Q: What does r2SCAN give for Pt2In2O7 [Fd-3m]?
A: The theoretical density is 9.74 g/cm3, the E_hull (compound itself excluded from the hull) is -113 meV per atom and the cohesive energy of the solid is 4.57 eV/atom.

Q: What does r2SCANh give for NaCaP [F4̄3m]?
A: The formation energy from the elements is -1.00 eV/atom.